Computed values

Calculations on CmBS3 (Pna2_1, #33) with r2SCAN shifted to the HSE06 gap yield a refractive index at long wavelengths of 2.50, an electronic permittivity of 6.23, a refractive index at 589 nm of 2.63, a birefringence at long wavelengths of 0.084, a birefringence at 589 nm of 0.095 and a Abbe number of 14.